Simulation summary

formula & system & theory & remark & result \\
\hline
the reaction acac* + H2O* → Hacac* + OH* on Mo(321) & Hacac: acetylacetone (enol), acac: acetylacetonate & r2SCAN+rVV10//rev-vdW-DF2 & not checked against measurements & ΔrE for separately adsorbed species -0.54 eV \\
α-cristobalite SiO2(101) with 4.9 single silanols per nm² & etch step (*O)3Si(OCH3) + HF(g) + H2O(g) → (*O)2SiF(OCH3) + *OH + H2O(g) (HF breaking the Si-O back bond, with H2O as the proton's relay), 1.63 nm² cell & HSE06-D3(BJ)//r2SCAN+rVV10 & not checked against measurements; the product is barely a minimum & ΔE (separated reactants → adsorbed products) -0.13 eV \\